First-principles data

According to r2SCAN with half a core hole, an O atom (neighbours Ga at 1.83 Å (which has 4 O), Zn at 1.97 Å (4 O), Zn at 2.03 Å (5 O)) in amorphous gallium-zinc oxide (1:1 Ga:Zn) (defect-free, quenched sample 8, rearranged to a lower form, 1 eV broadening, energy scale calibrated to ZnO's measured peak) (remark: not checked against measurements; a learned potential made the glass) has a peak cross-section of the O K-edge absorption (1st of 4 peaks) of 1.05 Mb, a peak cross-section of the O K-edge absorption (2nd of 4 peaks) of 0.86 Mb, a peak cross-section of the O K-edge absorption (3rd of 4 peaks) of 0.82 Mb and a peak cross-section of the O K-edge absorption (4th of 4 peaks) of 0.91 Mb. At the LAK with a full core hole on r2SCAN geometries level, an O atom (neighbours Ga at 1.82 Å (which has 4 O), Zn at 1.96 Å (4 O), Zn at 1.97 Å (4 O)) in amorphous gallium-zinc oxide (1:5 Ga:Zn) (defect-free, quenched sample 4, 1 eV broadening, energy scale calibrated to ZnO's measured peak) (remark: not checked against measurements; a learned potential made the glass) shows a peak cross-section of the O K-edge absorption (1st of 2 peaks) of 1.20 Mb and a peak cross-section of the O K-edge absorption (2nd of 2 peaks) of 0.43 Mb. At the LAK with a full core hole on r2SCAN geometries level, an O atom (neighbours Ga at 1.84 Å (which has 4 O), Ga at 1.87 Å (4 O), Ga at 1.88 Å (4 O)) in amorphous indium-gallium oxide (1:2 In:Ga) (defect-free, quenched sample 1, 1 eV broadening, energy scale calibrated to ZnO's measured peak) (remark: not checked against measurements; a learned potential made the glass) shows a peak cross-section of the O K-edge absorption (1st of 3 peaks) of 0.95 Mb, a peak cross-section of the O K-edge absorption (2nd of 3 peaks) of 1.29 Mb and a peak cross-section of the O K-edge absorption (3rd of 3 peaks) of 0.41 Mb. At the LAK with a full core hole on r2SCAN geometries level, an O atom (neighbours Ga at 1.83 Å (which has 4 O), Zn at 1.90 Å (4 O), Zn at 1.96 Å (5 O)) in amorphous Ga-Zn oxide (Ga:Zn = 1:2) (defect-free, quenched sample 3, 1 eV broadening, energy scale calibrated to ZnO's measured peak) (remark: not checked against measurements; a learned potential made the glass) shows a peak cross-section of the O K-edge absorption (1st of 3 peaks) of 1.17 Mb, a peak cross-section of the O K-edge absorption (2nd of 3 peaks) of 0.51 Mb and a peak cross-section of the O K-edge absorption (3rd of 3 peaks) of 0.41 Mb.